First-principles data

[PBEsol] Cu2HgPbTe4 (I-42m): near-Fermi-level density of states (DOS, window half-width ≈ 0.4 eV) = 0.366 states/eV per atom